{"formula": "SrPdF4", "sg": "I4/mcm", "xc": "HSE", "calculated least direct gap [eV]": 3.62}